Calculated properties

NF₃ (nitrogen trifluoride) (space group I4̄3m, No. 217) was studied in the Bethe-Salpeter equation for an X-ray absorption spectrum (on r2SCAN's bands), where its Bethe–Salpeter F 1s photoabsorption cross section at the lowest-energy peak equals 4.80 Mb.